Calculated properties

Compound & Case & Method & Remark & Result \\
\hline
a-SiO$_2$ slab with 4.1 surface OH per nm² & reaction O-H* + HfCp(NMe2)3 → O-Hf(C5H5)(NMe2)2* + HNMe2 (HfCp(NMe2)3 = (cyclopentadienyl)tris(dimethylamido)hafnium) at a full inhibitor layer of benzotriazole (bound by benzotriazole + OH* → C6H4N3* + H2O; 2.1 per nm²), cell footprint 1.45 nm² & ωB97M-V//r2SCAN+rVV10 & not checked against measurements; one patch of a glass that a learned potential made; the slab has a lower form & ΔE$_r$ for forming the adsorbed products from the non-interacting reactants -2.07 eV; reaction energy to the fully separated products, referenced to the separated reactants -1.59 eV \\
a-InGaZnO$_4$ obtained at a quenching rate of 270 K ps⁻¹ & Zn atom (bonded to 4 O; 2.85 Å from the defect) at an O vacancy (charge 0; the missing O was bonded to 2 In and 1 Zn; nearest metals Zn at 1.7 Å, In at 1.9 Å, In at 2.4 Å, Zn at 2.9 Å and Zn at 3.1 Å) & r2SCAN & such values missed their lab check; a learned potential made the glass & nuclear quadrupole coupling constant C_Q of ⁶⁷Zn 27.6 MHz; EFG asymmetry parameter η 0.86 \\
m-HfO$_2$ & niobium incorporated on the hafnium sublattice adjacent to an interstitial hydrogen atom, charge +1, C1 symmetry, local vibrational mode: the 2nd highest of 2, a bend or wag of H across its bond to O & r2SCAN & - & vibrational frequency in the harmonic approximation 966 cm-1; ω$_{harm}$ (¹⁶O→¹⁸O, one O at 0.98 Å from defect H) 964 cm-1 \\
Ru(CH$_3$CH) adsorbed on the Ru (10$\bar{1}$1) facet & - & rev-vdW-DF2 & - & net atoms-in-molecules (AIM) charge of the adsorbate -0.24 e; Δφ on adsorption at 0.93 nm² per adsorbate -0.73 eV; upper end of the adsorbate's harmonic vibrational spectrum 3001 cm-1 \\
Si & copper on a lattice site, -1 charge state, 1 × 10²⁰ defects per cm³, excluding phonon scattering by free carriers & HSE06 (partly with r2SCAN force constants) + T-matrix and Boltzmann transport & the same calculation in r2SCAN missed its lab check on dopants that give free carriers; rough, as its electronic state depends on the k-points; the force constants are rough & lattice thermal conductivity at 300 K with defect scattering from the mass difference only 120 W/mK; lattice thermal conductivity κ$_L$ at 300 K including only the force-constant perturbation of the defect 58.2 W/mK \\
adsorbate-free Mo(110) & surface Mo atom (bonded to 10 Mo, and to Cl of the adsorbate; level with the adsorbate-free surface's top heavy atom; one of 6 alike) beside the adsorbed product of the step MoOCl4 → MoOCl3* + Cl*, areal coverage of 0.89 per square nanometer & r2SCAN on r2SCAN+rVV10 geometries & the product may have lower forms & net Bader charge of the molybdenum atom in the ground state 0.12 e; final-state Bader charge of Mo, including the core-hole charge -0.31 e; full span of initial-state Mo 3d5/2 XPS shifts within the set of like atoms (highest − lowest) 0.13 eV \\
an adlayer of SiH on Si-terminated TiSi(210) (axes b < c < a) & 0.97 nm² cell & optB88-vdW//rev-vdW-DF2 & not checked against measurements & average formation energy per adsorbate at a coverage of 1.0 nm⁻², relative to gas-phase SiH$_4$ and H$_2$ -0.07 eV; average formation energy per adsorbate at a coverage of 4.1 nm⁻², relative to gas-phase SiH$_4$ and H$_2$ -0.35 eV; average formation energy per adsorbate at a coverage of 6.2 nm⁻², relative to gas-phase SiH$_4$ and H$_2$ -0.33 eV; average formation energy per adsorbate at a coverage of 8.2 nm⁻², relative to gas-phase SiH$_4$ and H$_2$ -0.33 eV; average formation energy per adsorbate at a coverage of 10.3 nm⁻², relative to gas-phase SiH$_4$ and H$_2$ -0.30 eV; average formation energy per adsorbate at a coverage of 12.3 nm⁻², relative to gas-phase SiH$_4$ and H$_2$ -0.24 eV \\